Simulation summary

Compound  System  Functional  Remark  Result
the gas-phase insertion Ta(CH3)3Cl2 + SiHCl → Ta(SiHCl2)(CH3)3Cl  -  ωB97X-D3(BJ)  -  Ta-Cl distance (reacting bond in the first reactant) 2.33 Å; Ta-Cl Mayer bond order (reacting bond in the first reactant) 1.11; Hirshfeld charge on the Ta in the first reactant 0.68 e
reaction MoO₂Br₂* → MoO₂Br* + Br* on Si-terminated tetragonal MoSi₂(112) precovered with 4.0 N(CH₃)₂ per nm²  1.24 nm² surface supercell  optB88-vdW//rev-vdW-DF2  the same calculation in rev-vdW-DF2 missed its lab check on clean surfaces' barriers; the surface itself rearranges; the saddle has no imaginary mode on a rigid slab  activation barrier from the adsorbed reactant 0.24 eV